the reaction RuF5* + Si* → RuF4* + SiF* on Ru/Si-terminated CsCl-type RuSi(110) precovered with 14.4 Si per nm² (slab area 0.97 × 10⁻¹⁴ cm² per cell) was studied in RPBE//rev-vdW-DF2 (remark: an adsorbed state may be short-lived; it may split as it lands; the surface itself rearranges; the barrier may be far too high, as the path may not begin at the reactant's lowest pose; the path may rise further; only an estimate, as no saddle converged), where its activation barrier from the separately adsorbed reactants equals 1.45 eV.

Within r²SCAN with semicore states, an In atom (bonded to 6 O at 2.11 to 2.27 Å) in a-InGaZnO (In:Ga:Zn = 5:1:3) (quenched structure 6, no defects) (remark: such values missed their lab check, which had only other elements; a learned potential made the glass) is found to have a quadrupole coupling C_Q of ¹¹⁵In of -178 MHz.

gaseous Ti(vinyl)(NMe2)3⁺ (doublet, rearranged, cation of: tris(dimethylamido)(vinyl)titanium) was studied in ωB97X-D3(BJ), where its zero-point energy equals 7.842 eV.

the aqueous oxidation of the Ge-Si bond of Ge(OH)2-Si on an edge of a ten-atom cage cut from silicon and capped with H, as on a (100) face, with Si elsewhere (a cluster model of SiGe) by H2O2 (1 M etchant, +3 explicit H2O, multi-step oxidation) was studied in LC-ωPBE-D3(BJ)/SMD//B3LYP-D4 (remark: this method missed its lab check; ωB97M-V's barriers for Ge and SiGe are far above those from measured etch rates), where its Gibbs energy barrier at 25 °C (largest rise from the reactants or any minimum reached first) equals 118.9 kJ/mol and its log10 of the Eyring rate per bond in s⁻¹ (25 °C, 1 mol/L of etchant) equals -8.0.

A free-standing 1.05 nm thick (100) film of OsAl (Pm-3m) (7 atomic layers, both faces Al-terminated) was studied in PBEsol on rescaled r²SCAN geometries (remark: not checked against measurements), where its excess energy over the bulk crystal (0 K, surplus atoms referred to Al metal) equals 0.178 eV/atom and its excess energy per nominal surface area (0 K, surplus atoms referred to Al metal) equals 1.11 J/m².

the first transition state in the aqueous cleavage of the Si-N bond of Si(NHSiH3)(NH2)2-NHSiH3 (a cluster model of silicon nitride) by HO2⁻ (keeping its O-O bond) (3 further explicit waters, etchant at 1 mol/L, associative path; at this point: Si-O forms) was studied in ωB97M-V/SMD//B3LYP-D4, where its Si-N Wiberg bond order (bond to the leaving group) equals 0.77, its intrinsic atomic orbital charge on the central Si equals 1.71 e, its intrinsic atomic orbital charge on the leaving N equals -1.17 e and its Si-O Wiberg bond order (forming bond) equals 0.17.

Within harmonic transition-state theory on r²SCAN+rVV10//rev-vdW-DF2, the reaction SiBr* → Br* + Si* on Si-terminated Mo5Si3(110) (remark: the same calculation in rev-vdW-DF2 missed its lab check on barriers) is found to have a log10 of the forward rate constant in s⁻¹ (200 °C) of 2.9, a log10 of the forward rate constant in s⁻¹ (300 °C) of 4.6, a log10 of the forward rate constant in s⁻¹ (400 °C) of 5.8 and a log10 of the backward rate constant in s⁻¹ (300 °C, per site at unit coverages) of 2.4.

Pt on Nb's site in amorphous NbN (mean over sites) was studied in PBEsol on r²SCAN geometries (remark: not checked against measurements; a learned potential made the glass; some hops don't start from their lowest state; some hops differ from the host atom's; sites were chosen for an easy hop of the host's atom), where its binding energy to a neighbouring Nb vacancy (positive if they attract) equals -0.18 eV and its activation energy of the vacancy hop relative to Nb's own (barrier difference less binding) equals -1.20 eV.

Within r²SCAN with HSE06 band edges, a carbon atom occupying an aluminum lattice site in Al₈SbAs₇ (F4̄3m) (ordered alloy, 16e site, 3 As + 1 Sb neighbours at a mean 2.49 Å) (remark: such peaks were too low in GaN; this method missed its lab check on levels) is found to have an emission peak if radiative (hole capture at charge 0) of 1.04 eV.

A chromium atom occupying a gallium lattice site in CuAu-I ordered InGaAs₂ (P4̄m2) (ordered alloy, ground-state structure in each charge state) was studied in hybrid DFT (HSE06) (remark: not checked against measurements), where its relaxation volume (charge -1, Fermi level at the valence band top) equals 2.8 Å³, its relaxation volume (charge -1, Fermi level at the conduction band bottom) equals -13.8 Å³, its slope of the formation energy with tensile biaxial strain in the (001) plane (charge -1, Fermi level at the valence band top) equals -52 meV/% and its slope of the formation energy with tensile strain under uniaxial stress along [100] of the tetragonal cell (charge -1, Fermi level at the valence band top) equals -26 meV/%.

erbium-doped Hf₀.₅Zr₀.₅O₂, antipolar orthorhombic phase (Pbca), 6.25% of cation sites doped, 1.56% of oxygen sites vacant as compensation (0% biaxial strain relative to the polar phase's (111) plane, lowest-energy orientation for this phase, one Hf₁₅Zr₁₅Er₂O₆₃ SQS cell) was studied in r²SCAN+rVV10, where its mean Bader charge of Er equals 2.20 e, its mean Bader charge of Hf equals 2.73 e, its mean Bader charge of Zr equals 2.69 e and its mean Bader charge of O equals -1.36 e.

Within ωB97M-V/C-PCM//B3LYP-D4, the breaking of the Si–N bond by two molecules of aqueous HF in a Si(NH₂)(OH)₂-NHSiH₃ cluster representing silicon nitride (with 3 extra water molecules treated explicitly, 1 mol L⁻¹ preassembled etchant, via an associative pathway) (remark: this method missed its lab check; no saddle was found, so a constrained structure stands in for it) is found to have a Gibbs energy of the third transition state relative to the separated reactants (Si-N breaks, 25 °C) of -25.7 kJ/mol.

An ordered monolayer of the thiol C6H6S (R-SH → RS* + H*, R = phenyl, H* on a surface anion) on clean (110) facet of RuO₂ (molecular coverage 5.1 nm⁻², 2 per periodic cell) was studied in rev-vdW-DF2 (remark: r2SCAN+rVV10's magnetism here may be an artefact; without spin, though the layer may be magnetic), where its mean number of bonds to the surface equals 1 per molecule and its mean bond length from the molecule's S to the surface's Ru equals 2.35 Å.

zinc substituting for boron next to an adsorbed hydrogen atom in suspended monolayer h-BN was studied in r²SCAN+rVV10 (remark: depends on the cell's size; a lower bound, as the guest's own compounds aren't counted; not checked against measurements), where its formation energy when neutral (B-rich, with Zn from hcp Zn and H from H2 gas) equals 5.08 eV and its formation energy when neutral (N-rich, with Zn from hcp Zn and H from H2 gas) equals 2.39 eV.

Within LC-ωPBE-D3(BJ)/SMD//B3LYP-D4 with no outer waters, the anation of [V(H₂O)₆]³⁺ by H₃SiO₄⁻ in aqueous medium to yield [V(H₃SiO₄)(H₂O)₅]²⁺ and H₂O (ligand, in any protonation state: silicate) (remark: the same calculation in ωB97M-V/SMD missed its lab check; the method's mean absolute error on like measurements is 10.4 log units) is found to have a log10 of the binding constant at 25 °C of 21.4.

Within RPBE//rev-vdW-DF2, an adsorbed Cl atom on the Si-terminated TaSi₂(101̄2) surface precovered with 17.7 Ta atoms/nm² (slab area 1.53 × 10⁻¹⁴ cm² per cell) (remark: the same calculation in rev-vdW-DF2 missed its lab check on clean surfaces; the surface itself rearranges; an adsorbed state may be short-lived; the layer has a lower arrangement that the search missed) is found to have an adsorption energy (negative if bound) of -4.43 eV.

Hf₀.₅Zr₀.₅O₂, tetragonal, S.G. P42/nmc, cation sites 12.5% Y and 6.25% Mo (no applied stress, one SQS realization with cell contents Hf₁₃Zr₁₃Y₄Mo₂O₆₄) was studied in DFT (r2SCAN) (remark: not checked against measurements; the tetragonal cell is distorted, and is tetragonal only on average), where its mean optical permittivity equals 4.91.

Within r²SCAN on HSE06 geometries, a hafnium atom occupying a magnesium lattice site in magnesium oxide (MgO) (charge 0, spin 1, about C2h symmetry, nucleus: O with 5 Mg at 2.03 to 2.18 Å and 1 Hf at 2.21 Å, 2.21 Å from the atom with the most spin, mean of 2 alike) (remark: in a test radical the isotropic part was over 25% off the all-electron value) is found to have an isotropic ¹⁷O hyperfine coupling a of -17.1 MHz and an axial ¹⁷O hyperfine coupling b (A∥ = a + 2b) of -1.87 MHz.

Within hybrid DFT (HSE06), In-vacancy defect near the interface between Al₂O₃ and In₀.₅Ga₀.₅As(110) (interface 2 (lower In₀.₅Ga₀.₅As (110) vs Al₂O₃), 2.6 Å into In₀.₅Ga₀.₅As, site with 4 As bonds) (remark: one site in one model; one charge is only metastable; the defect moves or rebonds away from this site; includes a wider rearrangement of the stack; this method missed its lab check) is found to have a transition level above valence band of In0.5Ga0.5As (+1/0) of 0.89 eV, a transition level below conduction band of In0.5Ga0.5As (+1/0) of -0.37 eV, a transition level above valence band of amorphous Al2O3 (+1/0) of 4.19 eV and a transition level below conduction band of amorphous Al2O3 (+1/0) of 1.25 eV.

gaseous MoO2(OMe)2 (name: dimethoxodioxomolybdenum) was studied in binary-encounter-Bethe (BEB) theory on G0W0 levels//ωB97X-D3(BJ) (remark: not checked against measurements), where its electron-impact ionization rate coefficient (Maxwellian electrons, kT = 2 eV) equals 2.2e-16 m³/s, its electron-impact ionization rate coefficient (Maxwellian electrons, kT = 3 eV) equals 2.2e-15 m³/s, its electron-impact ionization rate coefficient (Maxwellian electrons, kT = 5 eV) equals 1.7e-14 m³/s and its electron-impact ionization rate coefficient (Maxwellian electrons, kT = 10 eV) equals 1e-13 m³/s.

the reaction Ta(NH3)Cp(CO)3* → Ta(NH3)Cp(CO)2* + CO* on N-terminated ε-TaN(10-11) was studied in rev-vdW-DF2 (remark: the barrier may be too low, as DFT didn't follow the whole path), where its Ta-C distance in the transition state (breaking bond) equals 3.26 Å, its magnitude of the transition state's imaginary frequency (rigid slab) equals 114 cm-1, its net Bader charge on the adsorbate in the transition state equals -2.56 e and its zero-point correction to the forward barrier equals -0.03 eV.

the reaction W(C6H6)2(g) + 12 HCOOH(g) → W(s) + 24 CO(g) + 18 H2(g) was studied in ωB97M(2) with measured sublimation enthalpies (remark: the same calculation in ωB97M-V missed its lab check), where its reaction enthalpy at 298 K equals 16.49 eV.

the reaction TiO(CH3CH(CH3)O)2* → Ti(CH3CH(CH3)O)2* + O* on N/Ti-terminated TiN(100) was studied in rev-vdW-DF2 (remark: this method missed its lab check), where its activation barrier from the adsorbed reactant equals 2.62 eV.

Within optB88-vdW//rev-vdW-DF2, I* on Ru(0001) with 6.9 pre-adsorbed CH₃* per nm² (slab area 1.02 × 10⁻¹⁴ cm² per cell) (remark: the same calculation in rev-vdW-DF2 missed its lab check on clean surfaces) is found to have an adsorption energy (negative if bound) of -3.16 eV and a change in adsorption energy from the clean surface (positive if weaker) of 0.45 eV.